First-principles data

formula  space group  case  method  remark  result
ReCoB  Pnma  (112) surface  DFT (r2SCAN)  on (112), O next to Re, H to Co and Re  r2SCAN activation energy for H₂O dissociation from the gas phase 0.03 eV; r2SCAN H₂O* dissociation barrier 0.93 eV; H₂O dissociation TS energy (r2SCAN) 0.03 eV
Ti₄ScN₅(010) surface  Immm, No. 71  -  DFT (r2SCAN)  on (010), with the saddle 0.45 eV below the gas  r2SCAN activation energy for H₂O dissociation from the gas phase 0.00 eV